r²SCAN ΔSCF on r²SCAN+rVV10 geometries predicts that a surface Mo atom (bonded to H and 10 Mo; level with the adsorbate-free surface's top heavy atom; one of 2 alike) beside the adsorbed product of the step SiHMe3 → SiMe3* + H* on pristine molybdenum (110) substrate (adsorbed at a surface density of 0.89 × 10¹⁴ per cm²) (remark: its lab check passed, but had no case like this; the product may have lower forms) has a Mo 3d5/2 core-electron binding energy (CEBE) from E_F on a scale anchored to one measured line of 227.70 eV, a XPS chemical shift of Mo 3d5/2 from the substrate component of -0.19 eV, an initial-state contribution to the Mo 3d5/2 core-level shift relative to the substrate peak of -0.11 eV and a final-state relaxation term in BE(Mo 3d5/2) − BE(substrate Mo 3d5/2) of -0.08 eV.